Computed values

Q: What does DD-r²SCAN give for a Si_Hf-W_Hf pair in monoclinic HfO2 (P2_1/c) (overall spin moment 2 μB when the defect charge is 0, 1 μB when it is -1, metastable arrangement when it is -1) (remark: the host also self-traps holes; such values missed their lab check)?
A: The emission bandwidth at 0 K for hole capture by a center of charge -1 is 0.49 eV.

Task: estimate the HISS result for Sr_Ga in β-Ga2O3 (Ga site surrounded by 6 O atoms averaging 2.00 Å away, m_tot(q = 0) = 1 μB, m_tot(q = -1) = 0 μB) (remark: the same atoms are lower as another defect; such values missed their lab check).
Answer: full width at half maximum of the emission band at 0 K for electron capture at charge 0 0.59 eV

Task: estimate the HISS result for an Al_Zn-V_In pair in InGaZnO4 (P2/m) (cations ordered, In site, first shell of 6 O with mean distance 2.19 Å, m_tot = 1 μB at q = -1 and 0 μB at q = -2) (remark: such values missed their lab check).
Answer: full width at half maximum of the emission band at 0 K for electron capture at charge -1 0.53 eV

Task: estimate the HISS result for Zr_i in m-ZrO2 (spin magnetic moments of 0 and 1 μB in charge states +4 and +3, respectively) (remark: an unsure charge correction; the host also self-traps holes; such values missed their lab check).
Answer: emission bandwidth at 0 K for hole capture by a center of charge +3 0.54 eV

Task: estimate the DD-r²SCAN result for a Ti_Al-H_i pair in AlN (overall spin moment 0 μB when the defect charge is +2, 1 μB when it is +1, metastable arrangement when it is +1) (remark: one charge is never the lowest (negative U); the pair isn't bound at some charges; such values missed their lab check).
Answer: full width at half maximum of the emission band at 0 K for electron capture at charge +2 0.63 eV and emission bandwidth at 0 K for hole capture by a center of charge +1 0.62 eV

Task: estimate the r2SCAN result for Ag_Cd in CdTe (spin magnetic moments of 1 and 0 μB in charge states 0 and -1, respectively) (remark: depends on the cell's size; such values missed their lab check).
Answer: full width at half maximum of the emission band at 0 K for electron capture at charge 0 0.07 eV

Task: estimate the r2SCAN result for Co_Ti in rutile TiO2 (overall spin moment 1 μB when the defect charge is 0, 2 μB when it is -1, metastable arrangement when it is -1) (remark: the same atoms are lower as another defect; a lower electronic state was found; depends on the cell's size; such values missed their lab check).
Answer: full width at half maximum of the emission band at 0 K for electron capture at charge 0 0.50 eV

Q: What does HISS give for a F_N-S_N pair in GaN (spin magnetic moments of 1 and 0 μB in charge states +2 and +1, respectively) (remark: one charge is never the lowest (negative U); the pair isn't bound at some charges; such values missed their lab check)?
A: The full width at half maximum of the emission band at 0 K for electron capture at charge +2 is 0.44 eV and the emission bandwidth at 0 K for hole capture by a center of charge +1 is 0.45 eV.

Task: estimate the HISS result for Zr_Ga in GaP (spin magnetic moments of 0 and 1 μB in charge states +1 and 0, respectively) (remark: such values missed their lab check).
Answer: full width at half maximum of the emission band at 0 K for electron capture at charge +1 0.14 eV and emission bandwidth at 0 K for hole capture by a center of charge 0 0.14 eV

Q: What does r2SCAN give for the complex formed by a substitutional chlorine impurity at the carbon site and a substitutional vanadium impurity at the silicon site in 4H-SiC (on the quasi-cubic site of C and the quasi-cubic site of Si, net spin 1 μB at charge +3 and 2 μB at charge +2) (remark: such values missed their lab check)?
A: The full width at half maximum of the emission band at 0 K for electron capture at charge +3 is 0.37 eV.

Q: What does r2SCAN give for W on Al's site in alpha-Al2O3 (R-3c) (net spin 2 μB at charge +1 and 3 μB at charge 0) (remark: a lower state was found; such values missed their lab check)?
A: The full width at half maximum of the emission band at 0 K for electron capture at charge +1 is 0.75 eV and the emission bandwidth at 0 K for hole capture by a center of charge 0 is 0.73 eV.

Q: What does HISS give for a Se_Si-Cl_i pair in Si (spin magnetic moments of 0 and 1 μB in charge states +1 and 0, respectively) (remark: it has rearranged away from the named sites; depends on the cell's size; such values missed their lab check)?
A: The emission bandwidth at 0 K for hole capture by a center of charge 0 is 0.06 eV.